* CsCl-type MnRh: LDA N(E) within ~0.2 eV of E_F 0.770 states/eV per atom, spin polarization near E_F 70.15 %, VRH shear modulus G 99.70 GPa, Young's modulus E in the Hill approximation 261.3 GPa, stiffness matrix element C11 316.5 GPa, stiffness matrix element C12 186.6 GPa
* CdSn3O4 in Pmm2: PBEsol (remark: doubtful) N(E) within ~0.2 eV of E_F 0.104 states/eV per atom
* HfW2MoN4 in P-3m1, +1.2% (11-20) biaxial strain: PBE N(E) within ~0.2 eV of E_F 0.364 states/eV per atom
* Ru2Ga3 in P63/mmc: PBE N(E) within ~0.2 eV of E_F 0.531 states/eV per atom